Simulation summary

Compound; Case; Theory; Remark; Average bond length in cation layer 7 from the positive polar surface [Å]; Average bond length in cation layer 8 from the positive polar surface [Å]; Average bond length in cation layer 9 from the positive polar surface [Å]; Average bond length in cation layer 10 from the positive polar surface [Å]; Average bond length in cation layer 11 from the positive polar surface [Å]; Average bond length in cation layer 12 from the positive polar surface [Å]
slab model of the orthorhombic Pca21 Hf0.5Zr0.5O2 (101) surface (free-standing, 12 cation layers); P ∥ c, alternating Hf/Zr planes, unpassivated; r²SCAN+rVV10; "not checked against measurements; it may have no barrier to the lower form; only metastable"; 2.127; 2.125; 2.122; 2.130; 2.107; 2.060